- N3Ta4 (I4/mmm): DFT (PBEsol) room-temperature resistivity 25 uOhm cm
- CuLuO2 (R-3m): HSE06+BSE (remark: doubtful) lowest direct exciton binding energy 0.942 eV, photon energy of the first optically allowed exciton resonance 3.695 eV, n(589 nm) with excitonic effects 2.326
- TaPdSi (P-62m): hybrid DFT (HSE06) theoretical band gap Eg 0.0 eV
- Mg2Se7Zn5 (R3m): DFT (PBEsol) long-wavelength refractive index n∞ averaged over polarisation directions 2.551
- ScAgTiS4 (Imma): DFT (r2SCAN) wavenumber of the lowest-lying optical phonon at the Brillouin zone centre (negative if imaginary) 38.98 cm^-1
- HfTe2 (hafnium ditelluride) (R-3m): r2SCAN+rVV10 mean atomic volume 32 Å³ per atom
- Mg3O4Zn (P-43m), at 16 GPa: hybrid DFT (HSE06) theoretical direct gap Eg,dir 4.852 eV
- TiZn2Si (P4/mmm): optB88-vdW mean atomic volume 14 Å³ per atom